Simulation summary

1. (110) ZnGaNOF₆ surface (space group #62): r²SCAN+rVV10 γ_surf 0.6 J/m2
2. (101̄1) Si₃B₂C₆ surface (space group #167): DFT-r2SCAN γ_surf 1.9 J/m2
3. (110) Nb₅AlSb₂ surface (space group #140): r²SCAN+rVV10 γ_surf 2.0 J/m2
4. NiTiO3 (space group R3c), (11-23) surface: DFT-r2SCAN γ_surf 1.6 J/m2
5. (010) Cd₂ZnO₃ surface (space group #44): DFT-r2SCAN γ_surf 1.0 J/m2
6. (201̄) ScSe₂ surface (space group #12): DFT-r2SCAN γ_surf 0.3 J/m2
7. (112̄0) Nd₂YIn₃O₉ surface (space group #185): r²SCAN+rVV10 γ_surf 1.1 J/m2
8. (201) beta-tantalum surface (space group #136): DFT-r2SCAN γ_surf 2.8 J/m2 [measured: Ta (bcc, Im-3m): mean surface energy 2.9 J/m² (value for 0 K)]
9. Cu2GaO4 (space group R-3m), (11-23) surface: DFT-r2SCAN (remark: perhaps lowered by a distortion) γ_surf 0.8 J/m2
10. (011) VW surface (space group #65): DFT-PBEsol γ_surf 3.5 J/m2
11. (102) CdGaAlSiAs₄ surface (space group #82): DFT-r2SCAN γ_surf 0.7 J/m2
12. BaSr2(AsO4)2 (space group R-3m), (01-15) surface: DFT-r2SCAN γ_surf 0.7 J/m2
13. NaAu2Tl (space group P63/mmc), (11-20) surface: DFT-r2SCAN γ_surf 0.4 J/m2
14. (011̄8) r-boron nitride surface (space group #160): DFT-r2SCAN (remark: may be polar) γ_surf 3.0 J/m2
15. (110) Cu₆Zn₆Al surface (space group #139): DFT-r2SCAN γ_surf 1.3 J/m2
16. (112̄1) BaAg₄Cd surface (space group #187): DFT-r2SCAN γ_surf 0.7 J/m2